First-principles data

Within r²SCAN, MgNaSi3N5 (P21) is found to have a bulk modulus B0 of 185 GPa.

Within r2SCAN+rVV10, GaInGe2Te (Imma) is found to have a bulk modulus B0 of 52 GPa.

ScTi3Mn8 (R3m) was studied in PBEsol, where its bulk modulus B0 equals 215 GPa.

Within r2SCAN+rVV10, Li5MgSbTe2 (P-3m1) is found to have a bulk modulus B0 of 31 GPa.